DFT results

crystal  symmetry  system  method  remark  result
Fe3Pt5  #6  -  PBEsol  -  magnetization M 1.3 μB/atom
PX-phase lead titanium oxide  -  +3% equibiaxial strain in (001), other strain components zero  CHGNet 0.3.0 (machine-learned potential)  -  energy difference ΔE with respect to the unstrained lattice 5.331 meV/atom; half-trace of the in-plane stress tensor (compression negative) 1.618 GPa
As2FRbW  #123  -  PET-MAD-S 1.6 (machine-learned potential)  without LO-TO splitting  highest Γ-point phonon frequency 251 1/cm
indium orthophosphate  #65  -  PBEsol  -  electron effective mass 0.24 m0